DFT results

Compound, Case, Theory, Remark, Result
"ferroelectric orthorhombic phase of ZrO2 with 12.5% Ge on cation sites, the dopants filling neighbouring cation layers perpendicular to [100] one after another", "Zr28Ge4O64 cell relaxed to zero stress, P reversal in 32 f.u., lowest-energy path obtained with no constraints imposed", r2SCAN, not checked against measurements, ferroelectric switching energy barrier 15.6 meV per formula unit
orthorhombic Pca2₁ HfO2, "biaxial strain +3% in the (111) film plane, domain-wall-free switching along the path that swaps polar and spacer layers", r2SCAN, not checked against measurements, ferroelectric switching energy barrier 23.3 meV per formula unit; Ps = ΔP/2 along the c axis 41.3 μC/cm²
Gd-doped polar orthorhombic Hf0.5Zr0.5O2 (Pca2₁) with Gd on 6.25% of cation sites and charge-compensating vacancies on 1.56% of O sites, "(111) film with εxx = εyy = 0% in the film plane, one Hf15Zr15Gd2O63 SQS supercell, homogeneous reversal, former spacer layers carrying the polarization afterwards and former polar layers acting as spacers", HSE06 on r²SCAN+rVV10 geometries, not checked against measurements, ferroelectric switching energy barrier 46.1 meV per formula unit
polar orthorhombic (Pca21) Hf0.5Zr0.5O2 with In on 3.12% of the cation sites and Ta on 3.12% of the cation sites, "fully relaxed, one Hf15Zr15InTaO64 SQS, uniform shift-across (SA) switching path through Pbcm, O passing through the cation planes", LDA, not checked against measurements, ferroelectric switching energy barrier 146.6 meV per formula unit; energy difference between the reversed and initial states at fixed dopant positions 0.1 meV per formula unit; Ps = ΔP/2 along the c axis 67.0 μC/cm²
Mg-doped polar orthorhombic HfO2 (Pca2₁) with Mg on 3.12% of cation sites and charge-compensating vacancies on 1.56% of O sites, "(111) film with εxx = εyy = -3% in the film plane, one Hf31MgO63 SQS supercell, homogeneous reversal, former spacer layers carrying the polarization afterwards and former polar layers acting as spacers", LDA, not checked against measurements, ferroelectric switching energy barrier 52.0 meV per formula unit; energy difference between the reversed and initial states at fixed dopant positions 34.1 meV per formula unit; Ps = ΔP/2 along the c axis 58.7 μC/cm²
Sr-doped polar orthorhombic HfO2 (Pca2₁) with Sr on 3.12% of cation sites and charge-compensating vacancies on 1.56% of O sites, "-2% biaxially strained (111) film, disorder represented by a single Hf31SrO63 SQS, concerted polarization flip via Pbcm as the oxygens pass between cations from one side of their plane to the other", LDA, not checked against measurements, ferroelectric switching energy barrier 140.4 meV per formula unit; energy difference between the reversed and initial states at fixed dopant positions -1.6 meV per formula unit; Ps = ΔP/2 along the c axis 63.6 μC/cm²
wurtzite AlN with Mg on 25% of the cation sites and Si on 25% of the cation sites, "stress-free, one quasi-random Al24Mg12Si12N48 cell, lowest unconstrained path found for polarization reversal in 48 formula units", r²SCAN+rVV10, not checked against measurements, ferroelectric switching energy barrier 94.9 meV per formula unit
"Mg and Hf co-doped wurtzite GaN (16.7% and 16.7% of cation sites, respectively)", "fully relaxed, one Ga32Mg8Hf8N48 SQS, uniform switching through the layered hexagonal (P6_3/mmc) structure", r²SCAN+rVV10, not checked against measurements, ferroelectric switching energy barrier 230.3 meV per formula unit; energy difference between the reversed and initial states at fixed dopant positions -1.3 meV per formula unit; Ps = ΔP/2 along the c axis 120.7 μC/cm²
Ba-doped polar orthorhombic HfO2 (Pca2₁) with Ba on 3.12% of cation sites and charge-compensating vacancies on 1.56% of O sites, "(111) film with εxx = εyy = +2% in the film plane, one Hf31BaO63 SQS supercell, homogeneous reversal, former spacer layers carrying the polarization afterwards and former polar layers acting as spacers", r2SCAN, not checked against measurements, ferroelectric switching energy barrier 44.2 meV per formula unit; energy difference between the reversed and initial states at fixed dopant positions 16.7 meV per formula unit; Ps = ΔP/2 along the c axis 42.1 μC/cm²
wurtzite AlN containing 33.3 at.% scandium relative to total cations, "(0001)-oriented film at 0% biaxial strain, single Al32Sc16N48 special quasirandom structure, lowest unconstrained polarization-switching path found for 48 formula units", HSE06 on r²SCAN+rVV10 geometries, not checked against measurements, ferroelectric switching energy barrier 58.3 meV per formula unit
"ZrO2:Ti (Pca2₁, Ti on 6.25% of cation sites)", "(111) film with εxx = εyy = +1% in the film plane, one Zr30Ti2O64 SQS supercell, homogeneous reversal, former spacer layers carrying the polarization afterwards and former polar layers acting as spacers", r²SCAN+rVV10, not checked against measurements, ferroelectric switching energy barrier 30.4 meV per formula unit; energy difference between the reversed and initial states at fixed dopant positions 0.0 meV per formula unit; Ps = ΔP/2 along the c axis 48.0 μC/cm²; spontaneous polarization in the film thickness direction 27.7 μC/cm²
Pca2_1 HfO2 with 12.5 cat.% Al clustered on adjacent cation sites and compensating V_O on 3.12% of O sites, "homogeneous switching via polar/spacer layer exchange, stress-free Hf28Al4O62 cell", r²SCAN+rVV10, not checked against measurements, ferroelectric switching energy barrier 68.3 meV per formula unit; energy difference between the reversed and initial states at fixed dopant positions 36.9 meV per formula unit; Ps = ΔP/2 along the c axis 43.6 μC/cm²
polar orthorhombic (Pca21) HfO2 with Gd on 6.25% of the cation sites and Nb on 6.25% of the cation sites, "stress-free, one quasi-random Hf28Gd2Nb2O64 cell, uniform polarization reversal through the tetragonal structure", PBEsol, not checked against measurements; probably an upper bound, ferroelectric switching energy barrier 58.8 meV per formula unit
polar orthorhombic (Pca21) HfO2 with Y on 3.12% of the cation sites and Nb on 3.12% of the cation sites, "unstressed, a single quasi-random Hf30YNbO64 supercell, uniform P reversal in which polar and spacer layers trade places", r²SCAN+rVV10, not checked against measurements; another path to the same state is lower, ferroelectric switching energy barrier 86.6 meV per formula unit
"ZrO2:Ce (Pca2₁, Ce on 9.38% of cation sites)", "unstressed, a single quasi-random Zr29Ce3O64 supercell, uniform P reversal in which polar and spacer layers trade places", r2SCAN, not checked against measurements, ferroelectric switching energy barrier 25.7 meV per formula unit; energy difference between the reversed and initial states at fixed dopant positions 0.0 meV per formula unit; Ps = ΔP/2 along the c axis 46.9 μC/cm²
orthorhombic Pca2₁ ZrO2, "biaxial strain +2% in the (001) film plane, domain-wall-free switching along the path that swaps polar and spacer layers", HSE06 on r²SCAN+rVV10 geometries, not checked against measurements, ferroelectric switching energy barrier 40.6 meV per formula unit
"HfO2:Ce (Pca2₁, Ce on 6.25% of cation sites)", "(111) film, -3% biaxial strain, Hf30Ce2O64 SQS cell, homogeneous polarization switching via the tetragonal phase", LDA, not checked against measurements, ferroelectric switching energy barrier 47.6 meV per formula unit; energy difference between the reversed and initial states at fixed dopant positions 12.1 meV per formula unit; Ps = ΔP/2 along the c axis 59.3 μC/cm²
Al-doped polar orthorhombic Hf0.5Zr0.5O2 (Pca2₁) with Al on 6.25% of cation sites and charge-compensating vacancies on 1.56% of O sites, "zero stress, single Hf15Zr15Al2O63 SQS, lowest-energy unconstrained switching path found, 32 f.u. reversed", PBEsol, not checked against measurements, ferroelectric switching energy barrier 30.3 meV per formula unit
"HfO2 in the polar orthorhombic Pca2_1 structure with Y replacing 6.25% and Sc replacing 6.25% of the cations, charge-balanced by vacancies on 3.12% of the O sites", "zero stress, single Hf28Y2Sc2O62 SQS, lowest-energy unconstrained switching path found, 32 f.u. reversed", HSE06 on r²SCAN+rVV10 geometries, not checked against measurements, ferroelectric switching energy barrier 33.8 meV per formula unit
wurtzite GaN containing 16.7 at.% gadolinium relative to total cations, "-1% biaxially strained (0001) film, disorder represented by a single Ga40Gd8N48 SQS, concerted polarization flip through the flat-layered hexagonal structure", HSE06 on r²SCAN+rVV10 geometries, not checked against measurements, ferroelectric switching energy barrier 496.4 meV per formula unit
polar orthorhombic (Pca21) HfO2 with Fe on 12.5% of the cation sites and compensating vacancies on 3.12% of the O sites, "stress-free, one quasi-random Hf28Fe4O62 cell, uniform polarization reversal through the tetragonal structure", r2SCAN, not checked against measurements, ferroelectric switching energy barrier 83.2 meV per formula unit; energy difference between the reversed and initial states at fixed dopant positions 65.3 meV per formula unit; Ps = ΔP/2 along the c axis 40.1 μC/cm²
"Ca and Si co-doped wurtzite AlN (8.33% and 8.33% of cation sites, respectively)", "(0001)-oriented film at -3% biaxial strain, single Al40Ca4Si4N48 special quasirandom structure, lowest unconstrained polarization-switching path found for 48 formula units", r²SCAN+rVV10, not checked against measurements, ferroelectric switching energy barrier 88.9 meV per formula unit
wurtzite AlN with Sc on 25% of the cation sites, "(0001) film at -3% biaxial strain, one quasi-random Al36Sc12N48 cell, uniform polarization reversal through the layered hexagonal structure", LDA, not checked against measurements, ferroelectric switching energy barrier 488.7 meV per formula unit; energy difference between the reversed and initial states at fixed dopant positions 3.5 meV per formula unit
"ZrO2:Ge (Pca2₁, Ge on 3.12% of cation sites)", "zero external stress, single Zr31GeO64 SQS cell, concerted ferroelectric switching via tetragonal geometry", HSE06 on r²SCAN+rVV10 geometries, not checked against measurements, ferroelectric switching energy barrier 19.6 meV per formula unit